Calculated properties

With r2SCAN, we obtain for Co24OS32 in R-3m (spin-paired calculation) a mean atomic volume of 14.1 Å³/atom.